{"formula": "cubic MnFeIn4O8", "sg": "F-43m, No. 216", "case": "+2% biaxial strain in the (001) plane", "xc": "PBEsol", "remark": "not the ground state", "density [g/cm³]": 6.289, "mean distance to the nearest neighbour [Å]": 2.088, "shortest distance from Fe to its first shell of neighbours [Å]": 2.036, "longest distance from Fe to its first shell of neighbours [Å]": 2.036, "strain normal to the (001) plane [%]": -2.473}
{"formula": "hexagonal InAlO3", "sg": "P63/mmc, No. 194", "case": "+2% biaxial strain in the (10-10) plane", "xc": "r2SCAN", "volume [Å³ per atom]": 11.1}
{"formula": "rhombohedral Ni4AgPdSn2", "sg": "R3m, No. 160", "xc": "PBEsol", "formation energy [eV per atom]": -0.09}
{"formula": "InGaAlP3", "sg": "Cc", "xc": "PBE+D3(BJ)", "remark": "doubtful: it includes the strain energy of another functional's geometry", "formation energy [eV per atom]": -0.41}